Task: estimate the rev-vdW-DF2//r²SCAN+rVV10 result for trimethoxy(phenyl)silane adsorbed on amorphous SiO₂ film surface with an areal OH density of 4.1/nm² (1.45 nm² cell) (remark: not checked against measurements; one patch of a glass that a learned potential made; the slab has a lower form).
Answer: energy change on adsorption of the intact molecule (negative if bound) -1.38 eV

Task: estimate the optB88-vdW//r²SCAN+rVV10 result for bis(ethylcyclopentadienyl)ruthenium adsorbed on a full inhibitor layer of 3-hexyne (bound by hexyne → C6H9* + ½ H2; 3.4 per nm²) on bare W(110) (1.48 nm² cell) (remark: not checked against measurements).
Answer: energy change on adsorption of the intact molecule (negative if bound) -0.96 eV

Task: estimate the rev-vdW-DF2//r²SCAN+rVV10 result for HfCl4 adsorbed on a full inhibitor layer of trimethoxy(propyl)silane (bound by Si(nPr)(OMe)3 → SiC6H15O3* + ½ H2; 1.9 per nm²), less one molecule per cell, on bare Ru(0001) (1.57 nm² cell) (remark: not checked against measurements).
Answer: energy change on adsorption of the intact molecule (negative if bound) -2.76 eV

Task: estimate the HSE06-D3(BJ)//r²SCAN+rVV10 result for methoxo(methyl)bis(methylcyclopentadienyl)hafnium adsorbed on a full inhibitor layer of acetylacetone (enol) (bound by Hacac + NH2* → C5H7O2* + NH3; 3.4 per nm²) on amorphous Si₃N₄, surface groups: 4.3 NH₂/nm² + 4.3 NH/nm² (1.16 nm² cell) (remark: not checked against measurements; one patch of a glass that a learned potential made; the slab has a lower form).
Answer: energy change on adsorption of the intact molecule (negative if bound) -0.83 eV